Computed values

At the PET-OMat-S (machine-learned potential) level, Hf2CrN (R-3m) shows a heat of formation of -0.66 eV/atom.
According to r2SCAN+SOC, Pt3Zn (I4/mmm, #139) has a heat of formation of -0.28 eV/atom.
According to DFT-PBEsol, CdN6 (C2, #5) (under uniaxial strain of -1.2% in the [100] direction) has an ε_s of 8.2.
According to optB88-vdW, La2Ag2O5 (C2/m, #12) has an average DOS within approximately ±0.2 eV of the Fermi level of 0.282 states/eV per atom.